Calculations on MgNi4Zn3 [P4/mmm] with r2SCAN yield an average Bader charge of Mg of 1.58 e, an average Bader charge of Ni of -0.47 e and an average Bader charge of Zn of 0.10 e. Calculations on Zr3PtO [Cmcm, #63] with r2SCAN yield an enthalpy of formation of -1.69 eV/atom. Calculations on TiNiRhIn [F-43m] with r2SCAN yield an average volume of titanium atoms by Bader partitioning of 10.0 Å3, an average volume of nickel atoms by Bader partitioning of 14.3 Å3, an average volume of rhodium atoms by Bader partitioning of 19.5 Å3 and an average volume of indium atoms by Bader partitioning of 15.8 Å3. Calculations on C49 hafnium disilicide with r2SCAN yield an intensity reflection coefficient at 450 nm of 52 %, an intensity reflection coefficient at 550 nm of 53 %, an intensity reflection coefficient at 633 nm of 53 % and an intensity reflection coefficient at 650 nm of 53 %. With r2SCAN, we obtain for Nb3Fe5Co3Al [P3m1] a Nb 4d orbital occupancy per atom of 4.4, a centre of gravity of the occupied Nb 4d states with respect to the Fermi energy of -2.53 eV, a Fe 3d orbital occupancy per atom of 6.7, a centre of gravity of the occupied Fe 3d states with respect to the Fermi energy of -2.66 eV, a Co 3d orbital occupancy per atom of 7.8 and a centre of gravity of the occupied Co 3d states with respect to the Fermi energy of -2.55 eV. Calculations on EuAmV2O8 [I-4m2, #119] with HSE06 yield a computed minimum direct energy gap of 1.68 eV. With r2SCAN, we obtain for Sc3Cu2Al4 [C2/m, #12] a stiffness matrix element C11 of 175 GPa, a stiffness matrix element C12 of 59.7 GPa, a stiffness matrix element C13 of 42.5 GPa, a stiffness matrix element C22 of 205 GPa, a stiffness matrix element C23 of 51.8 GPa and a stiffness matrix element C33 of 166 GPa. Calculations on TlTmS2 [R-3m, #166] with r2SCAN+rVV10 yield a Tl 6s orbital occupancy per atom of 1.9, a centroid of the occupied Tl 6s PDOS (E_VBM = 0) of -4.67 eV, a Tl 6p orbital occupancy per atom of 0.9, a Tm 5d orbital occupancy per atom of 1.8, a S 3p orbital occupancy per atom of 4.7 and a centroid of the occupied S 3p PDOS (E_VBM = 0) of -2.70 eV. With r2SCAN, we obtain for BaCr5S8 [C2/m, #12] a ρλ along the worst axis of 266 ×10⁻¹⁶ Ω m². With r2SCAN, we obtain for Co4Ni3 [Immm, #71] an energy width ΔE of the hyperbolic window of 0.00 eV and an average interband ε₂ between 800 and 2500 nm of 37. Calculations on orthorhombic perovskite ScVO3 with r2SCAN+U yield a stiffness matrix element C44 of 60.5 GPa, a stiffness matrix element C55 of 79.7 GPa and a stiffness matrix element C66 of 88.5 GPa. With GW (G₀W₀@r2SCAN), we obtain for Tl3BS3 [P21/m, #11] a computed minimum direct energy gap of 2.47 eV, a quasiparticle residue at the top of the valence band of 0.76, a CBM quasiparticle weight Z of 0.80, a computed E_g (with SOC) of 2.09 eV and a computed direct band gap with SOC of 2.32 eV.